Computed values

Co1 Cu2 Pb1 Se4 (I-42m) / r²SCAN / formation energy: -0.31 eV/atom
C2 Ga1 Mo4 Ni1 (P-6m2) / GGA-PBEsol / formation energy: -0.06 eV/atom
Ca1 Cs2 Pb2 Te4 (C2/m) / GGA-PBEsol / formation energy: -0.86 eV/atom
Lu2 N2 P1 (I4/mmm) / HSE / formation energy: -0.56 eV/atom
Mn1 S8 Ti1 (P422) / r2SCAN+rVV10 (remark: doubtful: it includes the strain energy of another functional's geometry) / formation energy: -0.47 eV/atom
Ca3 O7 Ti2 (I4/mmm) / vdW-DF-cx (remark: doubtful: it includes the strain energy of another functional's geometry) / formation energy: -3.42 eV/atom; vs expt.: Ca3 O7 Ti2 (Cmc21): formation enthalpy -3.412 eV/atom (298 K)
Ga4TeSe5 (C2) / r²SCAN / formation energy: -0.42 eV/atom
Ag1 Au2 Sn1 (R3m) / rev-vdW-DF2 (remark: doubtful: it includes the strain energy of another functional's geometry) / formation energy: 0.01 eV/atom
VMnPd6 (P4/mmm) / DFT-LDA (remark: doubtful: it includes the strain energy of another functional's geometry) / formation energy: -0.19 eV/atom
ordered Mg0.5Cd0.5Se (R-3m) / PET-OMAD-S (machine-learned potential) / formation energy: -0.85 eV/atom
La1 Sn1 (Pm-3m) / r²SCAN / formation energy: -0.73 eV/atom
Y4CoTe3 (Cmmm) / OFR2 (remark: doubtful: it includes the strain energy of another functional's geometry) / formation energy: -1.10 eV/atom
Al4 Ga1 Si1 Y2 (Amm2) / GGA-PBEsol / formation energy: -0.49 eV/atom
As7 B1 Ga6 (R3m) / HSE (remark: doubtful: it includes the strain energy of another functional's geometry) / formation energy: -0.32 eV/atom
Mo1 Te6 V2 (P-6m2) / rev-vdW-DF2 / formation energy: -0.27 eV/atom
CoPtCu6 (P-6m2) / PET-OMat-S (machine-learned potential) / formation energy: 0.04 eV/atom